Calculated properties

| Formula | System | Functional | Remark | Result |
|---|---|---|---|---|
| solution-phase reaction CH3C(O)OOH + SiH2(OH)(GeH3) → CH3COOH + SiH2(OH)(OGeH3) (solvent: water) | 1 M in pure H2O, no dissociation, no explicit solvent waters | r²SCAN-D4/SMD//B3LYP-D4 | checked against only a few measurements | G(products) − G(reactants) at 25 °C -445.0 kJ mol⁻¹ |
| solution-phase reaction H2O2 + Ge(OH)(GeH3)3 → H2O + Ge(OOH)(GeH3)3 (solvent: water) | 1 M in pure H2O, no dissociation, no explicit solvent waters | ωB97M-V/SMD//B3LYP-D4 | checked against only a few measurements | G(products) − G(reactants) at 25 °C 1.9 kJ mol⁻¹; Eel(products) − Eel(reactants) -10.2 kJ mol⁻¹ |
| the aqueous reaction Si(NH2)2(OSiH3)(NHSiH3) + H2O → SiH3(NH2) + Si(OH)(NH2)2(OSiH3) | undissociated molecules at 1 mol/L in pure water, no explicit solvent | DLPNO-CCSD(T)/CBS//B3LYP-D4 plus ωB97M-V/SMD solvation | checked against only a few measurements | G(products) − G(reactants) at 25 °C -35.8 kJ mol⁻¹ |
| the aqueous reaction H3PO4 + SiF(OH)(OSiH3)2 → SiF(OH)(OSiH3)(OP(O)(OH)2) + SiH3(OH) | undissociated molecules at 1 mol/L in pure water, no explicit solvent | ωB97M-V/C-PCM//B3LYP-D4 | checked against only a few measurements | G(products) − G(reactants) at 25 °C 18.2 kJ mol⁻¹ |
| aqueous reaction HF + H16Ge10O2 (SMILES [OH][Ge]1([OH])[GeH]2[GeH2][GeH]3[GeH2][GeH]([GeH2]2)[GeH2][GeH]1[GeH2]3) → H17FGe10O2 (SMILES [OH][Ge]([OH])([F])[GeH]1[GeH2][GeH]2[GeH2][GeH2][GeH2][GeH]([GeH2]2)[GeH2]1) | 1 M in pure H2O, no dissociation, no explicit solvent waters | r²SCAN-D4/SMD//B3LYP-D4 | checked against only a few measurements; the continuum hydrates HF too weakly | G(products) − G(reactants) at 25 °C -14.6 kJ mol⁻¹ |
| solution-phase reaction H2O2 + GeH3(GeH3) → H2O + GeH3(OGeH3) (solvent: water) | 1 M in pure H2O, no dissociation, no explicit solvent waters | ωB97M-V/SMD//B3LYP-D4 | checked against only a few measurements | G(products) − G(reactants) at 25 °C -346.6 kJ mol⁻¹; Eel(products) − Eel(reactants) -359.5 kJ mol⁻¹ |
| solution-phase reaction NH2OH + GeH2(SiH3)2 → GeH2(ONH2)(SiH3) + SiH4 (solvent: water) | 1 M in pure H2O, no dissociation, no explicit solvent waters | ωB97M-V/C-PCM//B3LYP-D4 | checked against only a few measurements | G(products) − G(reactants) at 25 °C 5.0 kJ mol⁻¹ |
| the aqueous reaction SiHF(SiH3)2 + H2O2 → SiHF(SiH3)(OSiH3) + H2O | undissociated molecules at 1 mol/L in pure water, no explicit solvent | PBE0-D3(BJ)/SMD//B3LYP-D4 | checked against only a few measurements | G(products) − G(reactants) at 25 °C -500.8 kJ mol⁻¹ |
| solution-phase reaction NH3 + SiH(SiH3)3 → SiH(NH2)(SiH3)2 + SiH4 (solvent: water) | 1 M in pure H2O, no dissociation, no explicit solvent waters | ωB97M-V/C-PCM//B3LYP-D4 | checked against only a few measurements | G(products) − G(reactants) at 25 °C -23.6 kJ mol⁻¹ |
| the aqueous reaction CH3C(O)OOH + GeH(SiH3)3 → CH3COOH + Ge(OH)(SiH3)3 | undissociated molecules at 1 mol/L in pure water, no explicit solvent | r²SCAN-D4/SMD//B3LYP-D4 | checked against only a few measurements | G(products) − G(reactants) at 25 °C -330.9 kJ mol⁻¹ |
| step [GeF5]⁻ + H2O → [GeF4(OH)]⁻ + HF in aqueous medium | 1 M in pure H2O, no dissociation, no explicit solvent waters | PBE0-D3(BJ)/SMD//B3LYP-D4 | checked against only a few measurements; the continuum hydrates HF too weakly | G(products) − G(reactants) at 25 °C 22.0 kJ mol⁻¹ |
| solution-phase reaction H2O2 + SiH2(OH)(SbH2) → H2O + SiH2(OH)(OSbH2) (solvent: water) | 1 M in pure H2O, no dissociation, no explicit solvent waters | LC-ωPBE-D3(BJ)/SMD//B3LYP-D4 | checked against only a few measurements | G(products) − G(reactants) at 25 °C -417.1 kJ mol⁻¹ |
| solution-phase reaction HF + GeF(OH)2(SiH3) → GeF2(OH)2 + SiH4 (solvent: water) | 1 M in pure H2O, no dissociation, no explicit solvent waters | ωB97M-V/SMD//B3LYP-D4 | checked against only a few measurements; the continuum hydrates HF too weakly | G(products) − G(reactants) at 25 °C -35.5 kJ mol⁻¹; Eel(products) − Eel(reactants) -26.2 kJ mol⁻¹ |
| solution-phase reaction H2O + SiH3(NHSiH3) → SiH3(NH2) + SiH3(OH) (solvent: water) | 1 M in pure H2O, no dissociation, no explicit solvent waters | PBE0-D3(BJ)/SMD//B3LYP-D4 | checked against only a few measurements | G(products) − G(reactants) at 25 °C -26.4 kJ mol⁻¹ |
| solution-phase reaction NH2OH + Si2H6 → SiH3(ONH2) + SiH4 (solvent: water) | 1 M in pure H2O, no dissociation, no explicit solvent waters | ωB97M-V/SMD//B3LYP-D4 | checked against only a few measurements | G(products) − G(reactants) at 25 °C -74.4 kJ mol⁻¹; Eel(products) − Eel(reactants) -71.8 kJ mol⁻¹ |
| solution-phase reaction H2O + SiH(SiH3)2(OSiH3) → Si(OH)(SiH3)2(OSiH3) + H2 (solvent: water) | 1 M in pure H2O, no dissociation, no explicit solvent waters | DLPNO-CCSD(T)/CBS//B3LYP-D4 plus ωB97M-V/SMD solvation | checked against only a few measurements | G(products) − G(reactants) at 25 °C -71.5 kJ mol⁻¹ |